Simulation summary

Within rev-vdW-DF2, an ordered monolayer of the alcohol C4H10O (R-OH → RO* + ½ H2, R = butyl) on adsorbate-free Ni(111) surface (4.81 molecules per square nanometre, with 1 in the computational cell) (remark: not checked against measurements; uncertain by about 0.2 μB) is found to have a change in the ferromagnetic slab's spin moment on coating of 0.1 μB per molecule.